Computed values

We ran DFT-r2SCAN on CoSbTe (space group Pmn2₁) and found that its crystallographic density D_x is 8.16 g/cc, its E_hull (compound itself excluded from the hull) is -21 meV per atom, its crystal binding energy relative to isolated atoms is 3.36 eV per atom and its electronic density of states at the Fermi level N(E_F) is 0.22 per eV per atom. Experimentally, CoSbTe (marcasite type, Pnnm) has a density of 8.11 g/cm³ (298 K, X-ray density).
When Y₂RuSi₃ (space group P6/mmm) is calculated with r2SCAN+rVV10, the heat of formation is -0.82 eV per atom.